Computed values

rhombohedral GaTe (gallium monotelluride) in R-3m, no. 166, nanosheet, number of layers: 3 by HISS (remark: doubtful: this k-mesh is coarse for a metal) => ionisation energy 5.4 eV; vs experiment: GaTe (C2/m): ionisation energy 4.95 eV
macedonite (lead(II) titanate), Sc_Pb center, 1/8 substitution by DFT-PBEsol (remark: doubtful) => net spin magnetisation per cell 0.105 μB, highest spin moment of any atom 0.013 μB
Au2Zn2In in P4/mbm, (100) surface, 3.9 Å film by HISS+SOC => electronic density of states near the Fermi level (within about 0.2 eV) 0.284 states/eV per atom
monoclinic ZrPt2Se4Te2 in Cm, no. 8, nanosheet, 1-layer slab by HSE06+D3(BJ) => calculated band gap 0.5 eV
tetragonal Ti5AlSb2 in I4/mcm, no. 140 by PET-OMAD-S (machine-learned potential) => elastic stiffness c44 44.60 GPa, ν_VRH 0.276, longitudinal wave velocity of the polycrystalline aggregate 5.687 km/s, vt (polycrystal) 3.164 km/s, ΘD (elastic) 405.2 K
CsLiCuAgBr4 in C2 by r²SCAN+D3(BJ) (remark: doubtful: it includes the strain energy of another functional's geometry) => ΔHf -1.2 eV/atom
YNiCuSi2 in I-4m2, neutral Cu interstitial, 25-atom cell by r²SCAN+rVV10 => electronic density of states near the Fermi level (within about 0.4 eV) 0.355 states/eV per atom
Ge7Si5C2 in R3m, P substituting for Ge (site 7 of 7), 14.3% P by v2-sregTM => electronic density of states near the Fermi level (within about 0.4 eV) 0.137 states/eV per atom
monoclinic Ca4MoW2SeO16 in P2, no. 3 by DFT-PBEsol => mean atomic volume 13 Å3/atom
rhombohedral CaLaPTe in R3m, no. 160 by DFT-HSE06 => electron effective mass m* 0.36 m0
monoclinic NaLiZnO2 (100) surface in C2/m, no. 12, film 5.3 angstroms in thickness by DFT-HSE06 => γ_surf 0.5 J m-2
monoclinic Nb3VN5 in Cm, no. 8 by AM05 (remark: doubtful: it includes the strain energy of another functional's geometry) => ΔHf -1.3 eV/atom